PBEsol run on SrPb4Se4S (space group Immm) (remark: doubtful) finished: mean clamped-ion dielectric constant = 15.66, static refractive index n(0) averaged over directions = 3.957
r²SCAN run on Mo-Co-Pt compound Mo2CoPt5 (space group Amm2) finished: density ρ = 17.20 g cm⁻³, average nearest-neighbour interatomic distance = 2.687 angstrom, a = 4.503 angstrom, unit-cell parameter b = 5.474 angstrom, lattice constant c = 9.606 angstrom, average distance between Co and its 12 nearest neighbours = 2.746 angstrom
HSE06 run on Cu2CdSiS2Te2 (space group C2), +2% axial strain in the [001] direction finished: a = 12.32 angstrom, unit-cell parameter b = 5.784 angstrom, lattice constant c = 5.925 angstrom, density ρ = 5.153 g cm⁻³, average nearest-neighbour interatomic distance = 2.350 angstrom, shortest Si–X distance (X in the first shell) = 2.165 angstrom
r²SCAN+D3(BJ) run on cadmium lead arsenide (CdPbAs2) (space group P-4m2) (remark: doubtful: it includes the strain energy of another functional's geometry) finished: ΔEf = 0.0 eV/atom